First-principles data

Lu<sub>2</sub>F<sub>3</sub>Cl<sub>3</sub> [P-6m2] by DFT (PBEsol) (remark: without LO-TO splitting) => highest phonon wavenumber at q = 0 (without LO–TO splitting) 392 cm⁻¹
Au2SnBi [P-6m2] by DFT (PBEsol) => ΔH<sub>f</sub> -0.1 eV/atom